* monoclinic InGaAlBN4 in Pm, #6: r2SCAN meta-GGA (remark: doubtful: it includes the strain energy of another functional's geometry) energy of mixing from InGaAl2N4 and InGaB2N4 in the Pm structure -2.622 meV/atom